Computed values

BaOsF6(11-20) surface (space group R-3m, no. 166), 3.8 Å film
functional: r2SCAN meta-GGA
surface energy per unit area: 0.28 J m-2

Sc2Ge2Se5(010) surface (space group Cm, no. 8), 5.5 Å film
functional: DFT (PBEsol)
surface energy per unit area: 0.25 J m-2

PdNi2P (space group Cmcm), (001) surface, 13.0 Å film
functional: HSE06 hybrid DFT
remark: doubtful: it includes the strain energy of another functional's geometry
surface energy per unit area: 1.89 J m-2

LaRhAsF (space group P4/nmm), (101) surface, 10.9 Å film
functional: PET-MAD-S 1.6 (machine-learned potential)
surface energy per unit area: 1.14 J m-2

Hf2TiN(010) surface (space group Immm, no. 71), 6.1 Å film
functional: r2SCAN meta-GGA
surface energy per unit area: 2.01 J m-2

CsCaSbBr6(11-20) surface (space group P312, no. 149), 14.7 Å film
functional: optB88-vdW
remark: doubtful: it includes the strain energy of another functional's geometry
surface energy per unit area: 0.24 J m-2

NbRh2Al3(110) surface (space group P4/mmm, no. 123), 4.2 Å film
functional: DFT (PBEsol)
surface energy per unit area: 2.02 J m-2

YCuP (space group P-6m2), (11-20) surface, 5.8 Å film
functional: PET-OMat-S (machine-learned potential)
surface energy per unit area: 1.45 J m-2

bcc vanadium(10-10) surface, 11.1 Å film
functional: r2SCAN meta-GGA
surface energy per unit area: 2.93 J m-2
experimental value: V (bcc, Im-3m): mean surface energy 2.5 J/m²

Pt2Cu13(010) surface (space group P-1, no. 2), 10.7 Å film
functional: r2SCAN meta-GGA
surface energy per unit area: 1.97 J m-2

Y4AlCl5(010) surface (space group C2/m, no. 12), 7.5 Å film
functional: AM05
remark: doubtful: it includes the strain energy of another functional's geometry
surface energy per unit area: 0.68 J m-2

IrRhZn4Si2(11-20) surface (space group P-6m2, no. 187), 4.0 Å film
functional: r2SCAN meta-GGA
surface energy per unit area: 1.61 J m-2

aluminum phosphide (AlP) (space group P4_2/mnm, no. 136), (001) slab, 3.9 Å film
functional: rSCAN
remark: doubtful: it includes the strain energy of another functional's geometry
surface energy per unit area: 0.83 J m-2

AgCuF3 (space group Pnma), (100) surface, 8.3 Å film
functional: DFT (PBEsol)
surface energy per unit area: 0.27 J m-2

Pt4B (space group R-3m), (0001) surface, 21.0 Å film
functional: vdW-DF3-opt2
remark: doubtful: it includes the strain energy of another functional's geometry
surface energy per unit area: 1.58 J m-2

ScRhPtIn(100) surface (space group I-4m2, no. 119), 12.8 Å film
functional: DFT (PBEsol)
surface energy per unit area: 1.66 J m-2

La3Zn2Sn2(010) surface (space group Immm, no. 71), 9.0 Å film
functional: r2SCAN+SOC
remark: doubtful: it includes the strain energy of another functional's geometry
surface energy per unit area: 1.12 J m-2

InNiO3 (space group R3c), (11-20) surface, 10.4 Å film
functional: r2SCAN meta-GGA
surface energy per unit area: 1.32 J m-2

AgTeI(010) surface (space group C2/m, no. 12), 10.5 Å film
functional: DFT-LDA
remark: doubtful: it includes the strain energy of another functional's geometry
surface energy per unit area: 0.44 J m-2

KRh2P2(101) surface (space group I4/mmm, no. 139), 7.4 Å film
functional: HSE06 hybrid DFT
remark: doubtful: it includes the strain energy of another functional's geometry
surface energy per unit area: 1.03 J m-2

SrRhSn(100) surface (space group P4/nmm, no. 129), 6.7 Å film
functional: HSEsol
remark: doubtful: it includes the strain energy of another functional's geometry
surface energy per unit area: 0.79 J m-2

HgZnSeTe(110) surface (space group Pmn2_1, no. 31), 7.7 Å film
functional: MACE-MPA-0 (machine-learned potential)
surface energy per unit area: 0.28 J m-2

Mg2Cd3S2Se3(010) surface (space group Cm, no. 8), 6.3 Å film
functional: MACE-MPA-0+D3(BJ) (machine-learned potential)
surface energy per unit area: 0.57 J m-2

NbVMo3(001) surface (space group Cmcm, no. 63), 6.6 Å film
functional: DFT (PBEsol)
surface energy per unit area: 3.04 J m-2